[DFT-PBE] CuAu-type NiPt, (1 1 0)-oriented surface, film 11.5 angstroms in thickness: E_surf = 2.01 J m-2
[WC] bismuth lanthanum iron oxide (Bi₂LaFeO₆) in No. 146 (remark: doubtful: it includes the strain energy of another functional's geometry): E_f = -1.67 eV/atom
[HSE06@PBE] GeSi₂N₄ in No. 11, (0 1 0)-oriented surface, film 7.4 angstroms in thickness: computed bandgap = 2.34 eV
[PW91] Li2MgMn3O8 in R-3m, Fe substituting for Mn, 1 in 6: M_tot per cell = 17 Bohr magnetons, maximum local spin moment = 2.815 Bohr magnetons
[MACE-MPA-0 (machine-learned potential)] ordered Ge₀.₅Si₀.₅O₂ in No. 18, Al_Ge, 1/4 substitution: ΔE_sub = -2.62 eV
[rVV10] Bi₄Sb₂Te₉ in No. 2, Sn_Sb, 1/4 substitution: ΔE_sub = -0.13 eV
[TPSS] Be2YN2Br in P-6m2, neutral Y vacancy, 24-atom cell (remark: doubtful): density of states within about 0.4 eV of the Fermi energy = 0.375 states/eV per atom
[DFT-PBE] strontium titanium oxide (SrTiO₃) in No. 160: ε(0) = 122.0 [measured: SrTiO3 (cubic, Pm-3m): static permittivity = 300]
[WC] Zr2Ag, (001) film, about 12 Å thick, with Hf for the outermost Zr: computed bandgap = 0.00 eV
[EAM (force field)] PdNi₅ intermetallic in No. 12, (1 0 0)-oriented surface, film 18.6 angstroms in thickness: E_surf = 1.72 J m-2
[GFN1-xTB (tight binding)] InGa2As3 in I-4m2: V/N = 24.6 Å³ per atom
[RPBE] TiSiC₂ in No. 156, In_Si (site 2 of 3), 1/9 substitution (remark: doubtful): M_tot per cell = 0.458 Bohr magnetons, maximum local spin moment = 0.035 Bohr magnetons